DFT results

crystal	case	theory	remark	average F–Si ICOHP of added F bonded to 1 Si [eV]	ICOBI_avg (F–Si) for added F with 1 F–Si bonds
a rearranged form of amorphous Si3N4 with NH2 and NH, after adsorbing 5.2 HF per nm²	1.16 nm² cell	r2SCAN+rVV10	a rebuilt layer, which a real surface needn't reach; from a provisional projection; one patch of a glass that a learned potential made	-8.40	0.61
Si0.5Ge0.5(100)-(2×1), initially with one Cl on each dimer atom, in which 0.8 Cl per nm² have been swapped for F	1.23 nm² slab cell	r2SCAN+rVV10	from a provisional projection; one random arrangement of the alloy	-8.31	0.69
H-terminated Si(111) (one H per top Si atom) with 3.5 HF per nm² adsorbed	1.15 nm² slab cell	r2SCAN+rVV10	a rebuilt layer, which a real surface needn't reach; from a provisional projection	-8.49	0.68